Simulation summary

wolframite-type iron orthovanadate in P2/c, #13 was studied in r2SCAN+U (remark: elastically unstable), where its single-crystal elastic constant C11 equals 317 GPa, its single-crystal elastic constant C12 equals 143 GPa, its single-crystal elastic constant C13 equals 157 GPa, its single-crystal elastic constant C22 equals 275 GPa, its single-crystal elastic constant C23 equals 137 GPa and its single-crystal elastic constant C33 equals 366 GPa.
In2 Pd3 Sc3 Sn1 in Amm2, #38 was studied in r²SCAN, where its single-crystal elastic constant C44 equals 51.3 GPa, its single-crystal elastic constant C55 equals 56.2 GPa and its single-crystal elastic constant C66 equals 54.9 GPa.
Within r2SCAN+rVV10, Bi5 Sn2 Sr4 in P2/m, #10 is found to have a single-crystal elastic constant C44 of 20.0 GPa, a single-crystal elastic constant C55 of 12.0 GPa, a single-crystal elastic constant C66 of 17.2 GPa, a single-crystal elastic constant C15 of 0.1 GPa, a single-crystal elastic constant C25 of 4.4 GPa and a single-crystal elastic constant C35 of -5.0 GPa.
γ-diindium trisulfide in P-3m1, #164 was studied in r2SCAN+rVV10, where its single-crystal elastic constant C11 equals 120 GPa, its single-crystal elastic constant C12 equals 44.5 GPa, its single-crystal elastic constant C13 equals 16.1 GPa, its single-crystal elastic constant C33 equals 39.3 GPa, its single-crystal elastic constant C44 equals 11.0 GPa and its single-crystal elastic constant C14 equals 4.8 GPa.
Within r²SCAN, Co1 Ni1 Rh1 Ta1 in Pmmm, #47 is found to have a single-crystal elastic constant C44 of 166 GPa, a single-crystal elastic constant C55 of 164 GPa and a single-crystal elastic constant C66 of 180 GPa.
Within r²SCAN, BaNb8O14 in Pbam is found to have a single-crystal elastic constant C44 of 122 GPa, a single-crystal elastic constant C55 of 127 GPa and a single-crystal elastic constant C66 of 126 GPa.
Al5 Ni1 in I4/mcm, #140 was studied in r²SCAN, where its single-crystal elastic constant C11 equals 197 GPa, its single-crystal elastic constant C12 equals 41.5 GPa, its single-crystal elastic constant C13 equals 61.0 GPa, its single-crystal elastic constant C33 equals 219 GPa, its single-crystal elastic constant C44 equals 54.3 GPa and its single-crystal elastic constant C66 equals 45.2 GPa.
ScAuGa2 in P4/mmm was studied in r²SCAN, where its single-crystal elastic constant C11 equals 160 GPa, its single-crystal elastic constant C12 equals 81.0 GPa, its single-crystal elastic constant C13 equals 69.8 GPa, its single-crystal elastic constant C33 equals 163 GPa, its single-crystal elastic constant C44 equals 52.8 GPa and its single-crystal elastic constant C66 equals 54.5 GPa.
Cs2SiF6 in Fm-3m was studied in r²SCAN, where its single-crystal elastic constant C11 equals 29.0 GPa, its single-crystal elastic constant C12 equals 15.3 GPa and its single-crystal elastic constant C44 equals 7.3 GPa.
Within r²SCAN, NaCdIn2(PO4)3 in C2/c is found to have a single-crystal elastic constant C11 of 121 GPa, a single-crystal elastic constant C12 of 43.5 GPa, a single-crystal elastic constant C13 of 62.8 GPa, a single-crystal elastic constant C22 of 186 GPa, a single-crystal elastic constant C23 of 74.0 GPa and a single-crystal elastic constant C33 of 198 GPa.
C9H8MnO8 in P-1, #2 was studied in r2SCAN+rVV10, where its single-crystal elastic constant C24 equals 13.5 GPa, its single-crystal elastic constant C25 equals 3.4 GPa, its single-crystal elastic constant C26 equals -3.6 GPa, its single-crystal elastic constant C34 equals 5.3 GPa, its single-crystal elastic constant C35 equals 4.9 GPa and its single-crystal elastic constant C36 equals -3.0 GPa.
Within r²SCAN, B10 Ca1 H4 Li4 O20 in Pnc2, #30 is found to have a single-crystal elastic constant C11 of 150 GPa, a single-crystal elastic constant C12 of 34.5 GPa, a single-crystal elastic constant C13 of 44.6 GPa, a single-crystal elastic constant C22 of 163 GPa, a single-crystal elastic constant C23 of 32.5 GPa and a single-crystal elastic constant C33 of 89.5 GPa.
Within r²SCAN, Sr in Im-3m is found to have a single-crystal elastic constant C11 of 13.2 GPa, a single-crystal elastic constant C12 of 11.4 GPa and a single-crystal elastic constant C44 of 11.2 GPa.
Within r²SCAN, LiGaSnF6 in P312 is found to have a single-crystal elastic constant C11 of 96.7 GPa, a single-crystal elastic constant C12 of 49.5 GPa, a single-crystal elastic constant C13 of 52.3 GPa, a single-crystal elastic constant C33 of 89.8 GPa, a single-crystal elastic constant C44 of 32.1 GPa and a single-crystal elastic constant C15 of -15.2 GPa.
Within r²SCAN, Ga2 Sc5 Te1 in I4/mcm, #140 is found to have a single-crystal elastic constant C11 of 139 GPa, a single-crystal elastic constant C12 of 37.4 GPa, a single-crystal elastic constant C13 of 58.3 GPa, a single-crystal elastic constant C33 of 97.0 GPa, a single-crystal elastic constant C44 of 52.5 GPa and a single-crystal elastic constant C66 of 46.2 GPa.
Within r²SCAN, As2 Hf1 Zr2 in P4/mbm, #127 is found to have a single-crystal elastic constant C11 of 226 GPa, a single-crystal elastic constant C12 of 71.6 GPa, a single-crystal elastic constant C13 of 111 GPa, a single-crystal elastic constant C33 of 195 GPa, a single-crystal elastic constant C44 of 83.7 GPa and a single-crystal elastic constant C66 of 86.7 GPa.